DFT results

compound & space group & case & theory & result \\
\hline
BaO$_{6}$SSe & R3, No. 146 & (0001) in-plane biaxial strain of -0.8% & HSE06+D3 & calculated E$_{g}$^dir 5.492 eV; energy difference ΔE with respect to the unstrained lattice 0.806 meV/atom; average in-plane stress (tensile positive) -0.269 GPa \\
As$_{3}$In$_{6}$P$_{2}$Sb & Pmm2, No. 25 & - & PET-OMAD-S+D3(BJ) (machine-learned potential) & ΔE$_{f}$ -0.10 eV/atom \\